Calculated properties

Within DFT-PBEsol, KMgCuSe2 (P2/c) is found to have a mean electron mass of 0.34 electron masses.